Computed values

- Y2InGe2 in Cmmm: r²SCAN real permittivity ε′ at 633 nm -2.2, Im(ε) at 633 nm 26
- Ca-Cu-Au compound Ca2Cu2Au in C2/m: r²SCAN real permittivity ε′ at 633 nm -6.9, Im(ε) at 633 nm 12
- Pt-Cu-Sn compound Pt8Cu2Sn in C2/m: r²SCAN real permittivity ε′ at 633 nm -14, Im(ε) at 633 nm 26
- SrAg8Al4 in I4/mmm: r²SCAN real permittivity ε′ at 633 nm -14, Im(ε) at 633 nm 17